Simulation summary

Calculations on a Si vacancy near the interface of Si3N4 on Si(001) (3.8 Å into the Si from interface 1, at a site bonded to 4 Si) with HSE (remark: one site in one model; a metastable level; the defect moves or rebonds away from this site; includes a wider rearrangement of the stack; the carrier is trapped on other atoms nearby; not converged with the cell's size; this method missed its lab check) yield a transition level above valence band of Si (+1/0) of 0.05 eV, a transition level below conduction band of Si (+1/0) of 1.08 eV, a transition level above valence band of amorphous Si3N4 (+1/0) of 1.58 eV and a transition level below conduction band of amorphous Si3N4 (+1/0) of 2.86 eV. With HSE, we obtain for a Si vacancy near the interface of SiO2 on Si(111) (0.7 Å into the Si from interface 2, at a site bonded to 1 O + 3 Si) (remark: one site in one model; one charge is only metastable; a nearby site is lower; a lower state of another sort isn't counted; the defect moves or rebonds away from this site; this method missed its lab check) a transition level above valence band of Si (+2/+1) of -0.74 eV, a transition level below conduction band of Si (+2/+1) of 1.86 eV, a transition level above valence band of amorphous SiO2 (+2/+1) of 2.91 eV and a transition level below conduction band of amorphous SiO2 (+2/+1) of 4.56 eV. With HSE, we obtain for an O vacancy near the interface of HfSiO4 on Si(001) (7.4 Å into the amorphous HfSiO4 from interface 2, the lower (001) face of Si against HfSiO4, at a site bonded to 1 Hf + 1 Si) (remark: one site in one model; not converged with the cell's size; a lower structure may be missing; this method missed its lab check) a transition level above valence band of Si (+2/0) of 0.29 eV, a transition level below conduction band of Si (+2/0) of 0.84 eV, a transition level above valence band of amorphous HfSiO4 (+2/0) of 3.43 eV and a transition level below conduction band of amorphous HfSiO4 (+2/0) of 2.47 eV. With HISS, we obtain for interstitial Si near the interface of Si4O5N2 on Si(001) (1.6 Å into the Si from interface 1, bonded to 5 Si at charge +2, bonded to 4 Si at charge -1) (remark: one site in one model; the defect moves or rebonds away from this site; the same calculation in HSE06 missed its lab check) a transition level above valence band of Si (+1/0) of 0.52 eV.